Simulation summary

With HSE06 on r2SCAN geometries, we obtain for an O atom (bonded to 1 In and 3 Ga; 2.63 Å from the defect) at an O vacancy (charge +2; the missing O was bonded to 1 In, 1 Ga and 1 Zn; nearest metals Ga at 2.1 Å, Zn at 2.1 Å, In at 2.5 Å, Ga at 3.0 Å and Zn at 3.4 Å) in amorphous InGaZnO4 (remark: such values missed their lab check; a learned potential made the glass) a quadrupole coupling C_Q of ¹⁷O of -2.88 MHz.